Calculated properties

the aqueous conversion of [Zr(C3H6NO3)(OH)3(H2O)2] (capped octahedral, singlet, ligand bound by 1 amine N and 1 carboxyl O, protonated at alcohol O) to [Zr(C3H6NO3)(OH)3(H2O)2] (octahedral, singlet, ligand bound by 1 carboxyl O, protonated at alcohol O) (ligand, in any protonation state: L-serinate) was studied in ωB97M-V/SMD//B3LYP-D4 with 12 explicit outer waters and a learned potential's vibrations (remark: not checked against measurements; unsure by about 10 kJ/mol), where its ΔG°(25 °C) equals 13.0 kJ mol⁻¹.
initially bare rutile SnO2(110), after replacing 1.6 O per nm² by 2 F each (1.29 nm² cell) was studied in RPBE//r2SCAN+rVV10 (remark: sensitive to the slab's thickness), where its vacuum level shift relative to the unmodified surface, referenced to the electrostatic potential deep in the slab equals 0.61 eV.